## I4 Na1 Sb1(3 1 0) surface [#12]
r²SCAN+rVV10 results
surface energy σ: 0.20 J/m²

## O1 S2 Sb2(1 1 0) surface [#129]
r²SCAN+rVV10 results
remark: perhaps lowered by a distortion
surface energy σ: 0.27 J/m²

## Ag2 La1 Sb2(1 0 2) surface [#129]
r²SCAN+rVV10 results
surface energy σ: 0.60 J/m²

## Cl4 N3 Sb1(1 1 1̄) surface [#14]
r²SCAN+rVV10 results
surface energy σ: 0.10 J/m²

## wurtzite AlN [P63mc], (21-30) surface
r2SCAN results
surface energy σ: 2.53 J/m²

## BaZn2Ge2 [I4/mmm], (001) surface
r2SCAN results
surface energy σ: 0.81 J/m²

## Bi2 Se4 Sn1(101̄7) surface [#160]
r²SCAN+rVV10 results
surface energy σ: 0.48 J/m²

## Ag2 Ge1 O3(0 1 0) surface [#19]
r2SCAN results
surface energy σ: 0.77 J/m²

## Gd2Sn2O7 [Fd-3m], (111) surface
r2SCAN results
remark: may be polar
surface energy σ: 1.66 J/m²

## SrIn2Bi2 [P63/mmc], (10-12) surface
r²SCAN+rVV10 results
surface energy σ: 0.61 J/m²

## Mo1 O2 Zn1(1 0 1) surface [#12]
r2SCAN results
surface energy σ: 0.69 J/m²

## Ti2GaN [P63/mmc], (20-21) surface
r2SCAN results
surface energy σ: 1.90 J/m²

## ThNiGe3 [P2/m], (11-1) surface, no spin
r2SCAN results
surface energy σ: 1.08 J/m²

## Cd4 Na1 P3(101̄4) surface [#166]
r²SCAN+rVV10 results
surface energy σ: 0.56 J/m²

## SrAl2As2O7 [R32], (10-11) surface
r2SCAN results
remark: may be polar
surface energy σ: 1.33 J/m²

## Be4 Ru1(1 0 0) surface [#63]
r2SCAN results
surface energy σ: 2.50 J/m²

## O1 Sc1 Zr3(1 1 1) surface [#221]
r2SCAN results
surface energy σ: 1.57 J/m²

## LiSmMo2O8 [P2/c], (100) surface
r2SCAN results
remark: perhaps lowered by a distortion
surface energy σ: 0.52 J/m²

## C15 HfMo₂(1 1 1) surface
r2SCAN results
surface energy σ: 3.02 J/m²

## C1 Fe3(101̄0) surface [#182]
r2SCAN results
surface energy σ: 2.36 J/m²

## Ga5 La3 O12(2 1 1) surface [#230]
r2SCAN results
remark: may be polar
surface energy σ: 1.46 J/m²

## Co4 Ga3 V1(0 0 1) surface [#139]
r2SCAN results
surface energy σ: 2.22 J/m²

## ordered Mg₀.₈Zn₀.₂Se(112̄0) surface [#160]
r2SCAN results
surface energy σ: 0.51 J/m²

## Er1 Mg1 Tl1(112̄1) surface [#189]
r2SCAN results
surface energy σ: 1.07 J/m²